First-principles data

compound & case & method & remark & NQCC C_Q for ¹⁷O [MHz] & η (EFG) \\
\hline
amorphous InGaZnO$_{4}$ & O atom (neighbours Ga at 1.89 Å (which has 4 O), In at 2.12 Å (6 O), Zn at 2.17 Å (4 O), In at 2.19 Å (5 O); 2.78 Å from the defect) at an O vacancy (charge 0; the missing O was bonded to 1 In, 1 Ga and 2 Zn; nearest metals In at 1.7 Å, Zn at 1.9 Å, Zn at 2.1 Å, Ga at 2.6 Å and In at 3.3 Å) & r2SCAN meta-GGA & such values missed their lab check; a learned potential made the glass & -2.86 & 0.24 \\